Computed values

PET-OMAD-S (machine-learned potential) predicts that HfTiRh2As2 [P-4m2, no. 115] has a highest Γ-point phonon frequency of the simulation cell of 264.1 1/cm and a ΔE_mix vs. F-43m TiRhAs and F-43m HfRhAs of 6.532 meV atom⁻¹.
DFT-r2SCAN gives TiGeO4 [I-4m2, no. 119] (1 + 1 superlattice) a highest Γ-point phonon frequency of the simulation cell of 765.3 1/cm.
PET-OMat-S (machine-learned potential) predicts that MnInSi [Pmmm, no. 47] has a highest Γ-point phonon frequency of the simulation cell of 287.3 1/cm.
GFN1-xTB (tight binding) predicts that Sn3SiGe4 [P-43m, no. 215] has a highest Γ-point phonon frequency of the simulation cell of 322.4 1/cm and a ΔE_mix vs. F-43m SiGe and F-43m SnGe of -22.77 meV atom⁻¹.
DFT-PBEsol gives sodium hexachlorostannate (Na2SnCl6) [P-31m, no. 162] a highest Γ-point phonon frequency of the simulation cell of 295.1 1/cm.
DFT-r2SCAN predicts that Ni3MgC [Pm-3m] has a highest Γ-point phonon frequency of the simulation cell of 685.3 1/cm.
DFT-PBEsol predicts that K2NaInF6 [Fm-3m, no. 225] has a highest Γ-point phonon frequency of the simulation cell of 520.8 1/cm.
r2SCAN+D3(BJ) gives Ir2RhP3I5Cl [Cm] a highest Γ-point phonon frequency of the simulation cell of 480.9 1/cm and a ΔE_mix vs. P31m Rh3P3I5Cl and P31m Ir3P3I5Cl of -2.261 meV atom⁻¹.
PET-OMAD-S (machine-learned potential) gives stannite-type Ag2ZnGeSe4 a highest Γ-point phonon frequency of the simulation cell of 262.3 1/cm.
SevenNet-0 (machine-learned potential) predicts that ScMnNi2 [P4/mmm, no. 123] (remark: doubtful: it relaxed to a cell whose proportions differ from the given one's by over 8%) has a highest Γ-point phonon frequency of the simulation cell of 240.8 1/cm.
r2SCAN+D3(BJ)-ATM predicts that lutetium pyrosilicate (Lu2Si2O7) [C2/m, no. 12] has a highest Γ-point phonon frequency of the simulation cell of 1112 1/cm.
DFT-HSE06 gives Sr4NiPtCu2P4 [Imm2, no. 44] a highest Γ-point phonon frequency of the simulation cell of 321.5 1/cm and a ΔE_mix vs. P-6m2 Sr2NiCuP2 and P-6m2 Sr2PtCuP2 of -5.813 meV atom⁻¹.